- AlN(0001) with 3/4 ML of F (1 ML = one per top-layer Al atom), F atom (bonded to W, and to Al of the surface; one of 2 alike) of intact adsorbed WF6, adsorbed at a surface density of 1.00 × 10¹⁴ per cm²: r2SCAN+rVV10 (remark: the slab has an unscreened polarization field; a bond of the surface opens) F–W bond length 2.08 Å, F–Al(surf) bond length 1.82 Å, Δz above the uppermost heavy atom of the adsorbate-free surface 0.0 Å
- bare amorphous Al2O3, F atom (bonded to W, and to Al of the surface; one of 2 alike) of intact adsorbed WF6, coverage 0.90 per nm²: r2SCAN+rVV10 (remark: one small patch, and a learned potential made the glass; partly dissociated, with a bond stretched by over 18%; at best metastable, as a reacted form is lower) F–W bond length 2.19 Å, F–Al(surf) bond length 1.75 Å, Δz above the uppermost heavy atom of the adsorbate-free surface 1.6 Å